Within r2SCAN+rVV10, MgBaSb2 (P4/nmm) is found to have a V/N of 32.1 Å³ per atom. YBaS2 (R3m) was studied in r2SCAN+rVV10, where its V/N equals 25.8 Å³ per atom. MoRb2F6 (P-3m1) was studied in r2SCAN+U, where its V/N equals 16.6 Å³ per atom. AuNiLaCa (Amm2) was studied in r2SCAN meta-GGA, where its V/N equals 24.3 Å³ per atom. SrBa2Li4As4 (Immm) was studied in r2SCAN meta-GGA, where its V/N equals 23.2 Å³ per atom. Within r2SCAN meta-GGA, LaMg7Cu5 (Imm2) is found to have a V/N of 18.0 Å³ per atom. Within r2SCAN meta-GGA, Rh4RuFeSc2B2 (P4/mbm) is found to have a V/N of 13.0 Å³ per atom. Within r2SCAN+rVV10, Cs2YInI6 (Fm-3m) is found to have a V/N of 48.7 Å³ per atom. Within r2SCAN+rVV10, C10H10CuN2O6P2 (P-1) is found to have a V/N of 10.2 Å³ per atom. Within r2SCAN meta-GGA, ZnMn6GeN2 (P4/mmm) is found to have a V/N of 12.6 Å³ per atom. Within r2SCAN meta-GGA, PrSiBO5 (P31) is found to have a V/N of 11.3 Å³ per atom. Within r2SCAN+rVV10, HgAsS2 (C2) is found to have a V/N of 24.4 Å³ per atom. Within r2SCAN meta-GGA, InPd14Hf (P4/mmm) is found to have a V/N of 15.4 Å³ per atom. Within r2SCAN meta-GGA, La6PdZn5 (Cmmm) is found to have a V/N of 26.2 Å³ per atom. Pt5Mg2Sb (Pbam) was studied in r2SCAN meta-GGA, where its V/N equals 15.9 Å³ per atom. Within r2SCAN meta-GGA, Rh3La4Si (Pmm2) is found to have a V/N of 24.4 Å³ per atom.